Simulation summary

| formula | symmetry | case | functional | remark | E_surf [J/m²] | observed |
|---|---|---|---|---|---|---|
| (001) PtCu₄ surface | Immm | 19.7-Å-thick slab | DFT (LDA) | doubtful: it includes the strain energy of another functional's geometry | 2.56 | - |
| (110) Ni₂GeSi surface | Pmm2 | 6.9-Å-thick slab | vdW-DF-cx | doubtful: it includes the strain energy of another functional's geometry | 1.28 | - |
| (110) FeCo₂Pd surface | P4mm | 7.5-Å-thick slab | EAM (force field) | - | 1.84 | - |
| (001) rock-salt HfC surface | Fm-3m | 13.9-Å-thick slab | PW91 | doubtful: it includes the strain energy of another functional's geometry | 1.70 | HfC (phase not stated): mean surface energy 2.13 J/m² (1723 K, multiphase equilibrium) |
| (11-20) In₄AlP₃As₂ surface | R3m | 6.2-Å-thick slab | DFT-PBEsol | - | 0.67 | - |
| (111) L12 TaCo₃ surface | - | 4.1-Å-thick slab | SevenNet-0 (machine-learned potential) | - | 1.97 | - |
| (100) CdZn₂S₂Se surface | I-4m2 | 9.9-Å-thick slab | DFT-PBEsol | - | 0.45 | - |
| (10-10) L11 PtCu surface | R-3m | 3.9-Å-thick slab | DFT (r2SCAN) | doubtful: it includes the strain energy of another functional's geometry | 1.93 | - |
| Mg2ZnO3 | Immm | (001) surface, 18.2 Å film | SevenNet-0+D3(BJ) (machine-learned potential) | - | 2.49 | - |
| CdO | P42/mnm | (001) surface, 7.2 Å film | CHGNet 0.3.0 (machine-learned potential) | - | 0.66 | CdO (Fm-3m): mean surface energy 0.5 J/m² (rough surface enthalpy from heat of dissolution of powder, heat of solution calorimetry) |
| (10-11) hcp Cu surface | - | 5.9-Å-thick slab | PBEsol+D3(BJ) | doubtful: it includes the strain energy of another functional's geometry | 2.54 | Cu (Fm-3m): mean surface energy 1.67 J/m² (solid-vapour, used for boundary data at 1065 C) |
| (010) In₃Sn surface | Cm | 5.5-Å-thick slab | DFT-PBEsol | - | 0.41 | - |
| (11-20) MgCu₃ surface | R-3m | 4.1-Å-thick slab | EAM (force field) | - | 1.12 | - |
| Cs2SnI6 | Fm-3m | (111) surface, 20.9 Å film | DFT-PBEsol | doubtful: it includes the strain energy of another functional's geometry | 0.06 | - |
| (10-10) WN surface | P6₃mc | 7.5-Å-thick slab | DFT-PBEsol | - | 1.62 | - |
| (010) SnSi₂N₄ surface | P2₁/m | 4.6-Å-thick slab | DFT-PBEsol | - | 2.27 | - |
| (110) MgAgAs-type HfNiSn surface | - | 4.3-Å-thick slab | DFT-PBE | - | 1.67 | - |
| (11-20) ScTlS₂ surface | P6₃/mmc | 9.3-Å-thick slab | PET-OMat-S (machine-learned potential) | - | 0.49 | - |
| corundum-type In2O3 | R-3c | (0001) surface, 9.8 Å film | DFT-PBE | - | 1.03 | - |
| (10-10) W₂MoN₃ surface | P-62m | 4.3-Å-thick slab | DFT-PBE | - | 2.11 | - |
| (100) orthorhombic NiGe surface | Pnma | 8.1-Å-thick slab | DFT-PBE | - | 1.68 | - |
| (001) FeB-type ZrSi surface | - | 5.3-Å-thick slab | LDA (VWN) | doubtful: it includes the strain energy of another functional's geometry | 2.58 | - |
| (010) Sc₂TiSiO₇ surface | Cm | 13.1-Å-thick slab | MACE-MPA-0 (machine-learned potential) | - | 1.29 | - |
| (110) WAs₂ surface | C2/m | 9.3-Å-thick slab | DFT-PBE | - | 0.98 | - |
| (10-10) Ag₂In₃ surface | P-3m1 | 12.2-Å-thick slab | MACE-MPA-0 (machine-learned potential) | - | 0.53 | - |
| (010) WMoGe₂Si₂ surface | Amm2 | 9.3-Å-thick slab | r2SCAN+SOC | doubtful: it includes the strain energy of another functional's geometry | 2.01 | - |
| lautite (CuAsS) | Pnma | (100) face, 11.3-Å-thick slab | r2SCAN+SOC | doubtful: it includes the strain energy of another functional's geometry | 0.46 | - |
| (110) MnCrGa₂ surface | Fm-3m | 8.2-Å-thick slab | DFT (LDA) | - | 1.81 | - |
| (100) FeCoNi surface | I4mm | 4.9-Å-thick slab | DFT-PBEsol | - | 2.76 | - |
| (100) MnRuP₂ surface | Pmn2₁ | 8.9-Å-thick slab | DFT-PBE | doubtful: it includes the strain energy of another functional's geometry | 1.84 | - |
| Pd | Fm-3m | (110) surface, 12.3 Å film | DFT-PBE | doubtful: it includes the strain energy of another functional's geometry | 1.58 | Pd (fcc, Fm-3m): mean surface energy 2.1 J/m² |
| (10-10) layered hexagonal AlN surface | - | 8.6-Å-thick slab | PBE+D3 | doubtful: it includes the strain energy of another functional's geometry | 2.19 | - |